Computed values

HF* on CsCl-structured RuSi(110), Ru/Si-terminated, precovered with 12.3 F nm⁻² (slab cell with a surface area of 0.97 nm²) was studied in rev-vdW-DF2 (remark: the surface itself rearranges; the layer rearranges into a lower form than its reference; the layer has a lower arrangement that the search missed; may include a further rebuilding of the surface), where its adsorbate F–H bond length equals 0.95 Å.
The recoil ejection of F from the surface of OH-terminated a-InGaZnO4, reconstructed, then dosed with HF at 5.2 nm⁻² (PKA: F with 1 F–Zn bond to the surface, depth from topmost atom: 0.69 Å, direction: outward normal, cell: 1.16 nm², temperature: 0 K) was studied in r2SCAN molecular dynamics (remark: not checked against measurements; the fragment may still share charge with the slab where its flight was stopped; a learned potential made the glass), where its est. post-escape outward K.E. of F (recoil energy 6.383 eV) equals 0.15 eV.
Within rev-vdW-DF2, SiFI2 on Co/Si-terminated CoSi2(110) (remark: this method missed its lab check) is found to have an energy of formation from HF(g), SiH4(g), HI(g) and H2(g) of -4.21 eV.
Within PW6B95-D3(BJ)//ωB97X-D3(BJ), an intermediate of the gas-phase ligand exchange NbH3Cp2 + AlH3 → NbH4Cp + AlH2Cp (singlet, with both the old and the new bonds) (remark: not checked against measurements) is found to have an enthalpy relative to the separated reactants at 298 K of -6.7 kJ/mol.
Within r2SCAN on HSE06 geometries, a defect pair of carbon at the oxygen position and zinc at the aluminum position in alpha-aluminum(III) oxide (charge 0, spin 1/2, about C1 symmetry, nucleus: Al with 5 O at 1.80 to 2.03 Å and 1 C at 2.00 Å, 2.0 Å from the atom with the most spin) (remark: this charge is never the stable one; the sign means little, as η is near 1) is found to have a ²⁷Al CQ of 6.26 MHz.
Within rev-vdW-DF2, the reaction HCOOH* → HCO* + OH* on Rh(111) precovered with 1.9 (MeCp) per nm² (1.57 nm² cell) (remark: not checked against measurements) is found to have an energy change of the surface reaction, each species adsorbed on its own of -0.20 eV.
Within HSE06, a defect pair of lanthanum at the hafnium position and a copper interstitial in m-hafnium(IV) oxide (net spin moment: 0 μB for charge +2, 1 μB for charge +1, metastable defect configuration for charge +1) (remark: the host also self-traps holes; such barriers missed their lab check, and real ones can be far lower) is found to have a hole capture barrier Eb (classical, CCD, initial charge state q = +1) of 0.00 eV and a nonradiative hole capture barrier in the Marcus approximation, charge state +1 before capture of 0.00 eV.
Within r2SCAN+rVV10, polar orthorhombic (Pca21) Hf0.5Zr0.5O2 with Ba on 6.25% of the cation sites and Ta on 12.5% of the cation sites (stress-free, one quasi-random Hf13Zr13Ta4Ba2O64 cell, lowest unconstrained path found for polarization reversal in 32 formula units) (remark: not checked against measurements; the saddle is unconfirmed) is found to have an activation barrier for ferroelectric switching of 17.4 meV per formula unit.
Within DD-r2SCAN, iron at the lanthanum position in hexagonal lanthanum sesquioxide (total magnetic moment 4 μB for q = -1 and 3 μB for q = -2) (remark: it has rearranged away from the named sites; the host also self-traps holes; such values missed their lab check) is found to have a vertical luminescence energy for valence-band hole capture, initial defect charge -2 of 3.25 eV.
Carbon at the boron position in cubic boron nitride (F-43m, no. 216) (q = -1, C displaced from the lattice site after relaxation) was studied in r2SCAN + T-matrix (remark: not checked against measurements; the defect's scattering is probably a little low; a charged defect's resonance can depend on the cell's size), where its minimum resonant phonon-scattering frequency, sharp or broad, from the phase shifts δ(ω) equals 12 THz.
Within HISS, an O vacancy with added 2 H near the interface of Si4O5N2 on Si(001) (4.7 Å into the amorphous Si4O5N2 from interface 1) (remark: one site in one model; one charge is only metastable; the passivant doesn't stay bonded at the defect; the defect moves or rebonds away from this site; its rebonding leaves an atom further out short of a bond; the same calculation in HSE06 missed its lab check) is found to have an energy of the +4/+3 charge transition level above the valence-band maximum of silicon of -0.95 eV and an energy of the +3/+2 charge transition level above the valence-band maximum of silicon of -0.06 eV.
Within HSE06, a defect pair of lanthanum at the zirconium position and yttrium at the zirconium position in zircon (ZrSiO4) (charge 0, spin 1, about C1 symmetry, nucleus: O with 1 Si at 1.60 Å, 1 Y at 2.29 Å and 1 La at 2.40 Å, 5.61 Å from the atom with the most spin) (remark: the defect's images may have set the spin's place) is found to have a Np↑ − Np↓ in the atom's PAW sphere of 0.309 electrons.
Within HSE06 on r2SCAN+rVV10 geometries, cation-codoped polar orthorhombic Hf0.5Zr0.5O2 containing Al (6.25% of cation sites) and Ta (6.25% of cation sites) ((001) thin film, -2% epitaxial strain, one Hf14Zr14Al2Ta2O64 SQS supercell, lowest unconstrained path found for ferroelectric switching of 32 f.u.) is found to have a computed band-gap energy (at the transition state) of 5.39 eV.
water-induced rupture of the Ge–Ge bond in the model germanium cluster GeH(GeH3)2-GeH3 with the aid of H3PO4 in aqueous medium (direct reaction in 1 M etchant without forming an adduct, 3 extra explicit solvent waters) was studied in LC-ωPBE-D3(BJ)/SMD//B3LYP-D4 (remark: this method missed its lab check; no saddle was found, so a constrained structure stands in for it), where its G_rel of the first TS (Ge-O forming, Ge-Ge breaking) at 25 °C, referenced to the free reactants equals 197.9 kJ/mol.
Within optB88-vdW//rev-vdW-DF2, N* on Mo(110) precovered with 1.7 PhEt/nm² (1.75 nm² cell, PhEt: ethylbenzene) (remark: the same calculation in rev-vdW-DF2 missed its lab check on clean surfaces; the search may have missed a lower arrangement of the layer; the clean surface's cell may differ in width) is found to have an E_ads − E_ads(clean surface), positive if weaker of -0.09 eV.
Within HSE06, a defect pair of chlorine at the carbon position and titanium at the silicon position in 4H-carborundum (4H polytype, charge 0, spin 1/2, on the quasi-cubic site of C and the quasi-cubic site of Si, about Cs symmetry, nucleus: Ti with 4 C at 1.96 to 2.39 Å, 1 Cl at 2.41 Å and 1 Si at 2.64 Å, part of the defect and with the most spin) (remark: transition-metal guests' couplings missed their lab check; the ground state is unsure; much of the isotropic part may be the PAW potential's error; the orbital term is left out, and may be large) is found to have an A_iso(⁴⁷Ti) of 36.2 MHz.
Within HSE06 on r2SCAN geometries, Sn-doped InAlP2 (P-4m2, 1.4×10²¹ cm⁻³, 12.5% of In sites substituted) (periodically doped ordered alloy, neutral impurities, r2SCAN cell parameters from before doping, excluding SOC) (remark: not checked against measurements; unreliable, as the coarse k-mesh may polarize the carriers falsely) is found to have a total spin moment per impurity of 0.99 μ_B, an on-site magnetic moment of tin of 0.15 μ_B and a local magnetic moment on the neighbors of Sn of 0.24 μ_B.
A defect pair of aluminum at the hafnium position and lanthanum at the zirconium position in hafnium zirconate (Pc, no. 7) (polar orthorhombic phase, alternating Hf/Zr (001) layers, charge state -2) was studied in r2SCAN (remark: such values missed their lab check), where its initial-state shift in O 1s core-electron binding energy (ΔCEBE) from its perfect-crystal value, for a single atom 4.3 Å from the defect center equals -0.48 eV.
Within DLPNO-CCSD(T)/CBS//B3LYP-D4 plus ωB97M-V/SMD solvation, the aqueous cleavage of the Si-As bond of SiF3-AsH2 (a cluster model of arsenic-doped silicon) by water (3 additional explicit water molecules, pure water, associative mechanism) (remark: this method missed its lab check) is found to have a Gibbs energy of activation at 25 °C taken as the largest increase from the reactants or any preceding minimum of 68.1 kJ/mol and a base-10 logarithm of the per-bond Eyring rate (s⁻¹) in neat water at 25 °C of 0.9.
Within HISS, substitutional palladium in diamond-cubic germanium (Fd-3m, no. 227) (total magnetic moment 1 μB for q = -1 and 0 μB for q = -2) (remark: the spin is unsure) is found to have a ΔQ (-1/-2) of 3.70 amu^½ Å and a maximum atomic displacement between charge states -1 and -2 of 0.20 Å.
The reaction N-TiCl3* + NH3 + NH3 → N-TiCl2(NH2)* + NH3·HCl (co-reactant's ligand exchange; following N-H* + TiCl4 → N-TiCl3* + HCl; the grafted Ti is bonded to one N and two NH of the surface) on TiN(111) where the next N layer is entirely NH (in-plane supercell area 0.93 nm²) was studied in rev-vdW-DF2//r2SCAN+rVV10 (remark: r2SCAN+rVV10 missed its lab check on barriers; a higher saddle may lie on the way; the saddle covers only a later part of the step; the saddle covers only part of the step; the saddle may be that of another motion), where its Ea from the adsorbed state equals 0.64 eV, its ETS relative to separated reactants equals -0.60 eV and its reverse activation barrier with an intermediate as starting state equals 0.59 eV.
An O atom (in O2S; bonded to S) of reacted SO2 (turned into CH3O2S (with CH3 from the slab, on Si)) on α-cristobalite SiO2(101) surface with 2.4 OSi(CH3)3 and 2.4 OH groups per nm² (surface concentration Γ = 0.61 nm⁻²) was studied in r2SCAN on r2SCAN+rVV10 geometries (remark: one of several forms of this termination; other products may be lower), where its Q_Bader of O (ground state) equals -1.31 e, its atoms-in-molecules (AIM) charge on O with the core vacancy present and its charge counted equals -0.73 e and its Bader electron gain ΔN of the adsorbate in response to core ionization (overestimates the transferred charge) equals 0.34.
A Zn atom (bonded to 4 O; 3.98 Å from the defect) at interstitial H (charge -1; as H on metal; nearest metals Zn at 1.6 Å, Zn at 1.7 Å, Ga at 2.8 Å, Ga at 3.3 Å and Zn at 3.4 Å) in amorphous Ga-Zn oxide (Ga:Zn = 1:1) was studied in r2SCAN (remark: not checked against measurements; a learned potential made the glass; usually not the lowest form at this charge; includes a lasting rearrangement of the glass; without the cell's charged background, about 0.2 eV higher per unit of positive charge; with the core hole its sign may differ), where its initial-state Zn 1s core-level shift (CLS) from the mean Zn binding energy in the defect-free film equals -0.52 eV and its initial-state zinc 1s core-electron binding energy minus that of the same atom without the defect equals -0.58 eV.
Within rev-vdW-DF2, free-standing 2H-MoS2 monolayer with Zn at the S site (remark: a lower bound, as the guest's own compounds aren't counted; not checked against measurements) is found to have an uncharged-defect formation energy (Mo-rich, μ_Zn from bulk hcp Zn) of 2.09 eV and an uncharged-defect formation energy (S-rich, μ_Zn from bulk hcp Zn) of 3.43 eV.
Within LAK on r2SCAN geometries, a Ga atom (with a share of the trapped electrons; neighbours O at 1.89, 1.90 and 1.93 Å; nearest metal Ga at 2.63 Å; 1.65 Å from the defect) at an O vacancy (charge 0; the missing O was bonded to 3 Ga; nearest metals Ga at 1.6 Å, Ga at 1.7 Å, Ga at 2.3 Å, Ga at 3.2 Å and Ga at 3.3 Å) in a-GaZnO (Ga:Zn = 5:1) (remark: such values missed their lab check; a learned potential made the glass; includes a lasting rearrangement of the glass) is found to have a ⁷¹Ga quadrupole coupling C_Q (eQV_zz/h) of -20.3 MHz and an electric-field-gradient (EFG) asymmetry η of 0.41.
Within HSE06, Ca on Y's site next to Zr on Y's site in cubic Y2O3 (Ia-3) (charge +1, spin 1/2, on the Y site with 6 O at a mean 2.28 Å and the Y site with 6 O at a mean 2.28 Å, about C1 symmetry, nucleus: Zr with 6 O at 2.07 to 2.22 Å, part of the defect, 5.59 Å from the atom with the most spin) (remark: the isotropic part is numerically unsure by about 3 MHz; the isotropic part lacks core polarization) is found to have an isotropic ⁹¹Zr HFCC of 0.04 MHz.
Within ωB97M-V/SMD//B3LYP-D4, oxidation by aqueous ClO⁻ of the Si–H bond in silicon modeled as a Si(SiH3)F2–H cluster (3 additional explicit water molecules, 1 M etchant, stepwise oxidation, alternative to the lowest pathway found) (remark: this method missed its lab check; rough, as a constrained structure stands in for a saddle; only the oxidant's O transfer was searched, and its Cl transfer may be much faster) is found to have a Gibbs energy of activation at 25 °C taken as the largest increase from the reactants or any preceding minimum of 56.8 kJ/mol.
Within PBE0-D3(BJ)//ωB97X-D3(BJ), the gas-phase ion-pair formation e⁻ + AsMe2(NiPr2) → AsMe(NiPr2)⁺ + CH3⁻ + e⁻ (remark: not checked against measurements) is found to have a thermochemical onset at 0 K of 8.72 eV.
Within HSE06 on r2SCAN geometries, a Ga atom (bonded to 5 O at 1.82 to 2.20 Å) in a-InGaZnO (In:Ga:Zn = 2:1:2) (quenched sample no. 7, free of defects) (remark: such values missed their lab check; a learned potential made the glass; the sign means little, as η is near 1) is found to have a ⁷¹Ga quadrupole coupling C_Q (eQV_zz/h) of -15.0 MHz.
Within r2SCAN on r2SCAN+rVV10 geometries, a surface W atom (bonded to 10 W, and to 2 C of the adsorbate; 0.1 Å above the adsorbate-free surface's top heavy atom; one of 2 alike) beside intact adsorbed benzotriazole on bare (110)-oriented tungsten surface (surface concentration Γ = 0.88 nm⁻²) is found to have a Q_Bader of W (ground state) of 0.31 e and an atoms-in-molecules (AIM) charge on W with the core vacancy present and its charge counted of -0.28 e.
Within DD-PBE0 on HSE06 geometries, a defect pair of cadmium at the gallium position and manganese at the gallium position in wurtzite gallium mononitride (charge -1, spin 2, about Cs symmetry, nucleus: Ga with 4 N at 1.91 to 1.95 Å, 3.21 Å from the atom with the most spin, mean of 2 alike) (remark: the isotropic part lacks core polarization) is found to have a ⁶⁹Ga isotropic hyperfine coupling of 11.2 MHz and a dipolar hyperfine coupling T(⁶⁹Ga) (A∥ = A_iso + 2T) of 0.76 MHz.
one C atom on free-standing graphene with a Stone-Wales defect (in its as-landed position) was studied in r2SCAN+rVV10, where its maximum guest harmonic frequency in the rigid-sheet approximation equals 986 cm⁻¹, its harmonic frequency of the adsorbate's 2nd highest mode (frozen substrate) equals 740 cm⁻¹ and its 3rd highest harmonic vibrational frequency of the guest (sheet fixed) equals 380 cm⁻¹.